Simulation summary

Rb2CuAuC4 (P4/mmm) (1 + 1 superlattice) was studied in HSE06, where its strong-absorption onset (α = 10 μm⁻¹) equals 3.260 eV, its reflectance R at λ = 589 nm equals 11.38 %, its n at 589 nm equals 2.018, its optical extinction coefficient at a wavelength of 589 nm equals 0.000, its n at 193 nm equals 1.336 and its optical extinction coefficient at a wavelength of 193 nm equals 0.616.

YScC3N6 (P2_1/m) (superlattice with 2/2 periodicity) was studied in r²SCAN, where its strong-absorption onset (α = 10 μm⁻¹) equals 3.558 eV, its reflectance R at λ = 589 nm equals 17.04 %, its n at 589 nm equals 2.406, its optical extinction coefficient at a wavelength of 589 nm equals 0.000, its n at 193 nm equals 1.949 and its optical extinction coefficient at a wavelength of 193 nm equals 1.185.

Within r²SCAN, reidite (ZrSiO4) (I4_1/a) is found to have a strong-absorption onset (α = 10 μm⁻¹) of 4.930 eV, a reflectance R at λ = 589 nm of 12.23 %, a n at 589 nm of 2.075, an optical extinction coefficient at a wavelength of 589 nm of 0.000, a n at 193 nm of 2.618 and an optical extinction coefficient at a wavelength of 193 nm of 0.525. Experimentally, ZrSiO4 (zircon, I41/amd) has a refractive index of 1.9 (273 K, average for white light).

Ba2CPNIBr (Cm) (superlattice with 1/1 periodicity) was studied in TASK, where its strong-absorption onset (α = 10 μm⁻¹) equals 4.003 eV, its reflectance R at λ = 589 nm equals 9.738 %, its n at 589 nm equals 1.907, its optical extinction coefficient at a wavelength of 589 nm equals 0.000, its n at 193 nm equals 1.804 and its optical extinction coefficient at a wavelength of 193 nm equals 0.644.

GeSeS (P-4m2) (2 + 2 superlattice) was studied in r2SCAN+D3(BJ), where its strong-absorption onset (α = 10 μm⁻¹) equals 3.235 eV, its reflectance R at λ = 589 nm equals 24.12 %, its n at 589 nm equals 2.914, its optical extinction coefficient at a wavelength of 589 nm equals 0.206, its n at 193 nm equals 2.246 and its optical extinction coefficient at a wavelength of 193 nm equals 1.826.

Pb3SnS2Te2 (Cm) was studied in r2SCAN+rVV10, where its strong-absorption onset (α = 10 μm⁻¹) equals 1.348 eV, its reflectance R at λ = 589 nm equals 52.90 %, its n at 589 nm equals 5.547, its optical extinction coefficient at a wavelength of 589 nm equals 2.059, its n at 193 nm equals 0.997 and its optical extinction coefficient at a wavelength of 193 nm equals 1.757.

Within r²SCAN, CuAgSc2S4 (I-4) (1 + 1 superlattice) is found to have a strong-absorption onset (α = 10 μm⁻¹) of 2.267 eV, a reflectance R at λ = 589 nm of 29.95 %, a n at 589 nm of 3.410, an optical extinction coefficient at a wavelength of 589 nm of 0.153, a n at 193 nm of 1.974 and an optical extinction coefficient at a wavelength of 193 nm of 1.331.

columbite-type SnO2 was studied in r2SCANh, where its strong-absorption onset (α = 10 μm⁻¹) equals 4.819 eV, its reflectance R at λ = 589 nm equals 10.61 %, its n at 589 nm equals 1.966, its optical extinction coefficient at a wavelength of 589 nm equals 0.000, its n at 193 nm equals 2.188 and its optical extinction coefficient at a wavelength of 193 nm equals 0.374. As measured, SnO2 (P42/mnm) has a refractive index of 1.997 (at 589 nm).

Mg2HgAs2 (P3m1) was studied in HSE06, where its strong-absorption onset (α = 10 μm⁻¹) equals 1.723 eV, its reflectance R at λ = 589 nm equals 41.60 %, its n at 589 nm equals 4.320, its optical extinction coefficient at a wavelength of 589 nm equals 1.135, its n at 193 nm equals 1.205 and its optical extinction coefficient at a wavelength of 193 nm equals 2.499.

Within PBEsol, ZrCuSiAs-type LaZnAsO (P4/nmm) is found to have a strong-absorption onset (α = 10 μm⁻¹) of 2.256 eV, a reflectance R at λ = 589 nm of 38.14 %, a n at 589 nm of 4.211, an optical extinction coefficient at a wavelength of 589 nm of 0.271, a n at 193 nm of 1.365 and an optical extinction coefficient at a wavelength of 193 nm of 1.991.

Within r²SCAN, Cd2OTe (I-42d) is found to have a strong-absorption onset (α = 10 μm⁻¹) of 1.984 eV, a reflectance R at λ = 589 nm of 26.70 %, a n at 589 nm of 3.034, an optical extinction coefficient at a wavelength of 589 nm of 0.534, a n at 193 nm of 1.828 and an optical extinction coefficient at a wavelength of 193 nm of 1.861.

CsRbC2N2 (Pm) (superlattice with 1/1 periodicity) was studied in mTASK, where its strong-absorption onset (α = 10 μm⁻¹) equals 8.107 eV, its reflectance R at λ = 589 nm equals 3.713 %, its n at 589 nm equals 1.477, its optical extinction coefficient at a wavelength of 589 nm equals 0.000, its n at 193 nm equals 1.612 and its optical extinction coefficient at a wavelength of 193 nm equals 0.000.